Calculated properties

gaseous SiMe(NH2)2, name: diamido(methyl)silicon by ωB97X-D3(BJ) => zero-point energy 2.417 eV
gaseous ZrOBr2⁻, doublet, anion of: dibromooxozirconium by ωB97X-D3(BJ) => zero-point energy 0.104 eV
gaseous Se(NH2)(NEtMe)⁺, doublet, cation of: amido(ethylmethylamido)selenium by ωB97X-D3(BJ) (remark: the ion is at best metastable) => zero-point energy 3.755 eV
gaseous MgFCl⁺, doublet, cation of: chlorofluoromagnesium by ωB97X-D3(BJ) => zero-point energy 0.072 eV